Simulation summary

| compound | symmetry | case | functional | remark | result |
|---|---|---|---|---|---|
| TiVCN | R3m | - | r2SCAN meta-GGA | - | theoretical E_gap 0.00 eV |
| In₂GaSe₃ | P3̄m1, no. 164 | - | revPBE | - | theoretical E_gap 0.00 eV |
| ZnAl₂Te₄ | - | freestanding sheet | MS2 | doubtful | electron work function 3.37 eV |
| MoTe2 | - | sheet, -2% uniaxial strain in its plane, at right angles to a shortest lattice vector | GGA-PBE | - | unit-cell parameter a 3.516 Å; unit-cell edge length b 6.233 Å; mean nearest-neighbour distance 2.754 Å; thickness d from the bottommost to the topmost atom 4.180 Å; distance from molybdenum to the closest atom in its first coordination shell 2.721 Å; largest Mo–ligand distance in the first coordination shell 2.850 Å |
| RuCo₇ | P4/mmm, no. 123 | - | SevenNet-l3i5 (machine-learned potential) | - | Voigt–Reuss–Hill shear modulus 81.73 GPa; VRH Young's modulus 209.5 GPa; elastic modulus C11 207.9 GPa; elastic modulus C12 121.2 GPa; elastic modulus C13 142.6 GPa; elastic modulus C33 213.8 GPa |
| KCu₃O₂ | R3̄m, no. 166 | - | PBE+D3(BJ) | - | hole conductivity effective mass (directional harmonic mean) 3.211 mₑ |
| Li₃Te₄TaO₁₂ | P1, no. 1 | (001)-plane biaxial strain: -2.25% | GGA-PBEsol | - | CBM effective mass 1.28 mₑ |
| Co₃Ge₂ | P6̄m2, no. 187 | ε_[0001] = +0.75%, uniaxial | GGA-PBEsol | - | density of states N(E) averaged over approximately E_F ± 0.2 eV 0.968 states/eV per atom; spin polarisation of the electronic states near the Fermi level -33.43 %; maximum local spin moment 0.803 μB; energy relative to the unstrained structure 0.708 meV per atom; uniaxial normal stress (compression negative) 2.342 GPa |